gaseous SnCl3(OCH2CF3), name: trichloro(2,2,2-trifluoroethoxo)tin | binary-encounter-Bethe (BEB) theory on Hartree-Fock orbitals with an ωB97M-V threshold (remark: this method missed its lab check) | maximum total electron-impact ionization cross section 18.6 Å²
gaseous NiH2, name: nickel dihydride | binary-encounter-Bethe (BEB) theory on G0W0 levels//ωB97X-D3(BJ) (remark: not checked against measurements; a ground state's spin is unsure) | maximum total electron-impact ionization cross section 4.45 Å² | electron energy E_max at peak ionization cross section 101 eV
gaseous GeFCl, name: chlorofluorogermylene | binary-encounter-Bethe (BEB) theory on G0W0 levels//ωB97X-D3(BJ) (remark: this method missed its lab check) | maximum total electron-impact ionization cross section 7.68 Å²
gaseous Ge(hmds)(OH), name: (bis(trimethylsilyl)amido)(hydroxo)germanium | binary-encounter-Bethe (BEB) theory on G0W0 levels//ωB97X-D3(BJ) (remark: this method missed its lab check) | maximum total electron-impact ionization cross section 34.3 Å²
gaseous MoO2(OiPr), name: isopropoxodioxomolybdenum | binary-encounter-Bethe (BEB) theory on G0W0 levels//ωB97X-D3(BJ) (remark: not checked against measurements) | maximum total electron-impact ionization cross section 17.8 Å² | electron energy E_max at peak ionization cross section 84 eV
gaseous SiCl2(PH3), name: dichloro(phosphine)silicon | binary-encounter-Bethe (BEB) theory on Hartree-Fock orbitals with an ωB97M-V threshold (remark: this method missed its lab check) | maximum total electron-impact ionization cross section 14.4 Å²
gaseous GeCl3(dmp), name: trichloro(3-dimethylaminopropyl)germane | binary-encounter-Bethe (BEB) theory on Hartree-Fock orbitals with an ωB97M-V threshold (remark: this method missed its lab check) | maximum total electron-impact ionization cross section 26.7 Å²
gaseous AlMe, name: methylaluminium | binary-encounter-Bethe (BEB) theory on Hartree-Fock orbitals with an ωB97M-V threshold (remark: this method missed its lab check) | maximum total electron-impact ionization cross section 7.22 Å²